Computed values

Crystal & Space group & System & Method & Remark & Result \\
\hline
TiN(111), with a full layer of O in the places of the next N, after adsorbing 6.5 Cl per nm² & - & 0.93 nm² surface cell & r2SCAN+rVV10 & a rebuilt layer, which a real surface needn't reach; from a provisional projection & mean Cl-Ti ICOHP (added Cl bonded to 1 Ti) -5.00 eV; mean Cl-Ti bond order ICOBI (added Cl bonded to 1 Ti) 1.08 \\
the reaction SiH3* → SiH2* + H* on Si-terminated tetragonal MoSi2(112) & - & - & optB88-vdW//rev-vdW-DF2 & the same calculation in rev-vdW-DF2 missed its lab check; the saddle has no imaginary mode on a rigid slab & activation barrier from the adsorbed reactant 0.40 eV \\
Zn vacancy decorated with 2 H near the a-Al$_2$O$_3$/a-InGaZn$_4$O$_7$ heterointerface & - & 2.4 Å deep in a-InGaZn$_4$O$_7$, measured from interface 1 & HSE & one site in one model; this method missed its lab check & isotropic O-17 hyperfine coupling of the atom with the most spin (charge state +1) -54.1 MHz \\
adsorbed CH$_3$C(CH$_2$)NH$_2$ on Cu(111) & - & - & rev-vdW-DF2 & - & shortest bond from adsorbate C to surface Cu 2.22 Å; longest C-C bond length within the adsorbate 1.50 Å; C-N bond length within the adsorbate 1.35 Å \\
the gas-phase ion-pair formation e⁻ + PH2(OMe) → PH2⁻ + OCH3⁺ (rearranged) + e⁻ & - & - & PBE0-D3(BJ)//ωB97X-D3(BJ) & not checked against measurements & thermochemical threshold energy at 0 K 9.39 eV \\
C1 Ti1 & Fm$\bar{3}$m & interstitial silver diffusion & HSE06 on r2SCAN geometries & not checked against measurements; a hybrid on so coarse a k-mesh is unreliable in a metal & migration barrier (in all three dimensions) 4.03 eV \\
polar orthorhombic (Pca21) ZrO2 with Sr on 3.12% of the cation sites and Mo on 3.12% of the cation sites & - & stress-free, one quasi-random Zr30SrMoO64 cell & GGA-PBEsol & - & mean static permittivity (at fixed strain) 28.5; static permittivity along the long axis a (at fixed strain) 24.0; static permittivity along b (at fixed strain) 31.0; static permittivity along the polar axis c (at fixed strain) 30.6 \\
amorphous oxide with a metal composition of In:Ga:Zn = 1:1:4 & - & O atom (bonded to 1 Ga and 3 Zn; 3.79 Å from the defect) at interstitial H (charge -1; as a hydroxyl; nearest metals Ga at 2.5 Å, Zn at 2.6 Å, Zn at 2.6 Å, In at 2.6 Å and Zn at 2.7 Å) & LAK on r2SCAN geometries & such values missed their lab check; a learned potential made the glass; it may ionize in a larger cell; metals trap two of the electrons, and in HSE06 such forms are almost never as stable as charge +1; the sign means little, as η is near 1 & quadrupole coupling C_Q of ¹⁷O -2.27 MHz \\
rutile TiO$_2$ supercell (8 formula units) containing 1 oxygen vacancy and 2 Al substituting for Ti & - & most stable configuration found, (110)-oriented film at 50% of the strain needed to lattice-match SnO$_2$, Cm symmetry, axes of the ideal rutile cell (a ≤ b) & LDA & not checked against measurements & lattice constant a 4.505 Å; lattice constant b 4.505 Å; lattice constant c 3.060 Å; volume per formula unit 31.05 Å³; largest deviation of a cell angle from 90° 1.0 degrees \\
dissociative electron capture by gaseous ZnHBr to give ZnBr⁻ and atomic hydrogen & - & - & r2SCAN-D4//ωB97X-D3(BJ) & not checked against measurements & thermochemical threshold energy at 0 K 1.15 eV \\
amorphous oxide with a metal composition of In:Ga:Zn = 2:2:1 & - & O atom (bonded to 3 Ga at 1.87 to 1.90 Å), pristine, quenched model 2 & LAK on r2SCAN geometries & such values missed their lab check; a learned potential made the glass & quadrupole coupling C_Q of ¹⁷O 5.40 MHz \\
reaction Ru(Me-amd)2(CO)* → Ru(Me-amd)(CO)* + Me-amd* on Ru(10-11) & - & Me-amd: N,N'-dimethylacetamidinate & harmonic transition-state theory on optB88-vdW//rev-vdW-DF2 & the same calculation in rev-vdW-DF2 missed its lab check on barriers; close to its periodic image, so may depend on the cell's size & log10 of the backward rate constant in s⁻¹ (300 °C, per site at unit coverages) 5.5 \\